Crystal & Functional & Remark & Vacancy migration barrier along [1-10] (Au vacancy) [eV] & Vacancy migration barrier along [11-4] (Au vacancy) [eV] & Migration energy of the Au self-interstitial atom (SIA) in the [1-10] direction [eV] & Migration energy of the Au self-interstitial atom (SIA) in the [11-4] direction [eV] \\
\hline
diffusion of Au atoms along a Σ9 (221)/[1-10] symmetric tilt grain boundary in FCC Au & RPBE & the same calculation in r2SCAN missed its lab check & 0.28 & 0.43 & 0.31 & 0.34 \\